α′-aluminum hydride by DFT (r2SCAN) -> electron mass (along a) 0.45 m_e, electron mass (along b) 0.48 m_e, electron mass (along c) 1.2 m_e
Cr2CoIr5 (space group Amm2) by DFT (r2SCAN) -> magnetisation 0.087 T, spin polarisation at Fermi level 27 %
Sr2PtGeN (space group P21/m, No. 11) by DFT (r2SCAN) -> bulk modulus 55 GPa
CsHIF7 (space group P-1) by DFT (r2SCAN) -> elastic constant (C24) 0.3 GPa, elastic constant (C25) 1.4 GPa, elastic constant (C26) -1.9 GPa, elastic constant (C34) 1.3 GPa, elastic constant (C35) 0.1 GPa, elastic constant (C36) 0.1 GPa
Zr2AuZn (space group P4/mmm, No. 123) by DFT (r2SCAN) -> unscreened plasma energy of free electrons 5.12 eV, least unscreened plasma energy over polarisations 4.60 eV, lowest plasmon 13.71 eV, plasmonic quality −ε1/ε2 at 633 nm 0.29, sunlight absorbed by an opaque piece 39 %, daylight through a 10 nm film 32 %
Au7Ga5 (space group P-1) by DFT (r2SCAN) -> unscreened plasma energy of free electrons 5.57 eV, least unscreened plasma energy over polarisations 5.20 eV, lowest plasmon 12.09 eV, plasmonic quality −ε1/ε2 at 633 nm 0.77, sunlight absorbed by an opaque piece 26 %, daylight through a 10 nm film 19 %
Ce3ThO8 (space group Pm-3m, No. 221) by r²SCAN shifted to the HSE06 gap -> onset of direct absorption at 10 per μm 3.77 eV, direct absorption at 589 nm 0.00 per μm, efficiency of an ideal solar cell 0.5 μm thick by direct absorption 0.8 %
Mg4Zn3Ga4 (space group P2/m, No. 10) by DFT (r2SCAN) -> electrons outside the atoms per formula unit 0.17